DFT results

Crystal & Symmetry & Method & Result \\
\hline
Y$_{2}$FeNiSi$_{4}$ & Amm2 & r2SCAN meta-GGA & first-neighbor distance r(Ni–Si) 2.23 Å; first-neighbor distance r(Fe–Si) 2.28 Å; first-neighbor distance r(Y–Si) 3.01 Å \\
FeRh$_{6}$Pt & P$\bar{6}$m2 & r2SCAN meta-GGA & first-neighbor distance r(Rh–Pt) 2.69 Å; distance between nearest rhodium atoms 2.69 Å; first-neighbor distance r(Fe–Rh) 2.70 Å \\
RbAg(NO$_{3}$)$_{2}$ & P2$_{1}$/c & r2SCAN meta-GGA & first-neighbor distance r(N–O) 1.24 Å; first-neighbor distance r(Ag–O) 2.35 Å; first-neighbor distance r(Rb–O) 2.89 Å \\
C$_{24}$H$_{16}$Mo$_{3}$N$_{4}$O$_{9}$ & C2 & r2SCAN+rVV10 & first-neighbor distance r(H–C) 1.08 Å; first-neighbor distance r(N–C) 1.33 Å; distance between nearest carbon atoms 1.36 Å; first-neighbor distance r(Mo–O) 1.71 Å \\
Mg$_{6}$AgZn$_{5}$ & Cmmm & r2SCAN meta-GGA & first-neighbor distance r(Mg–Zn) 2.82 Å; first-neighbor distance r(Mg–Ag) 2.84 Å \\
Ti$_{3}$Nb$_{3}$Al$_{2}$ & Pmmm & r2SCAN meta-GGA & first-neighbor distance r(Ti–Al) 2.76 Å; first-neighbor distance r(Ti–Nb) 2.77 Å; distance between nearest niobium atoms 2.78 Å \\
CdGa$_{2}$Cl$_{4}$ & Pbam & r2SCAN+rVV10 & first-neighbor distance r(Cd–Cl) 2.59 Å; first-neighbor distance r(Ga–Cl) 2.77 Å \\
Ca$_{4}$MnO$_{5}$ & I4/m & r2SCAN+U & first-neighbor distance r(Mn–O) 2.29 Å; first-neighbor distance r(Ca–O) 2.34 Å \\
ZnSeO3 & P21/c & r2SCAN meta-GGA & first-neighbor distance r(Se–O) 1.68 Å; first-neighbor distance r(Zn–O) 1.96 Å \\
Hf2Cr4Al3C3 & C2/c & r2SCAN meta-GGA & first-neighbor distance r(Cr–C) 1.98 Å; first-neighbor distance r(Hf–C) 2.27 Å; distance between nearest aluminum atoms 2.60 Å \\
AgBi(CO$_{3}$)$_{2}$ & C2/c & r2SCAN meta-GGA & first-neighbor distance r(C–O) 1.25 Å; first-neighbor distance r(Ag–O) 2.23 Å; first-neighbor distance r(Bi–O) 2.37 Å \\
Cr2MoSiO6 & P1 & r2SCAN+U & first-neighbor distance r(Si–O) 1.73 Å; first-neighbor distance r(Cr–O) 1.93 Å; first-neighbor distance r(Mo–O) 2.08 Å \\
CdInNpBr$_{6}$ & P$\bar{3}$1c & r2SCAN+U & first-neighbor distance r(Cd–Br) 2.79 Å; first-neighbor distance r(Np–Br) 2.92 Å; first-neighbor distance r(In–Br) 3.30 Å \\
Bi$_{2}$AlY$_{5}$ & Pnma, orthorhombic & r2SCAN+rVV10 & first-neighbor distance r(Y–Al) 2.95 Å; first-neighbor distance r(Y–Bi) 3.19 Å \\
ScZnAl2 & Ama2 & r2SCAN meta-GGA & distance between nearest aluminum atoms 2.76 Å; first-neighbor distance r(Zn–Al) 2.76 Å; first-neighbor distance r(Sc–Al) 2.88 Å \\
Y$_{2}$Ir$_{2}$Si & C2/c & r2SCAN meta-GGA & first-neighbor distance r(Ir–Si) 2.44 Å; first-neighbor distance r(Y–Ir) 2.94 Å \\
AgCu(SO4)2 & R-3 & r2SCAN+U & first-neighbor distance r(S–O) 1.46 Å; first-neighbor distance r(Cu–O) 1.99 Å; first-neighbor distance r(Ag–O) 2.73 Å \\
Y6Zn23C & Fm-3m & r2SCAN meta-GGA & first-neighbor distance r(Y–C) 2.47 Å; distance between nearest zinc atoms 2.56 Å \\
ScCu6Al & Pm-3 & r2SCAN meta-GGA & distance between nearest copper atoms 2.31 Å; first-neighbor distance r(Cu–Al) 2.62 Å; first-neighbor distance r(Sc–Cu) 2.64 Å \\
Au3Ge2Sb2 & C2/m & r2SCAN meta-GGA & first-neighbor distance r(Au–Ge) 2.50 Å; distance between nearest germanium atoms 2.50 Å; first-neighbor distance r(Au–Sb) 2.79 Å \\
CaY$_{2}$InO & P4/mmm & r2SCAN meta-GGA & first-neighbor distance r(Ca–O) 2.39 Å; first-neighbor distance r(Y–O) 2.39 Å; first-neighbor distance r(Ca–In) 3.39 Å \\
Th$_{2}$NBr$_{3}$ & C2/m & r2SCAN+rVV10 & first-neighbor distance r(Th–N) 2.31 Å; first-neighbor distance r(Th–Br) 3.02 Å \\
Hf2CuAl & P4/mmm & r2SCAN meta-GGA & first-neighbor distance r(Hf–Cu) 2.80 Å; first-neighbor distance r(Hf–Al) 2.94 Å \\
Sr$_{2}$CoGa$_{6}$ & C2/m & r2SCAN meta-GGA & first-neighbor distance r(Co–Ga) 2.37 Å; first-neighbor distance r(Sr–Ga) 3.18 Å \\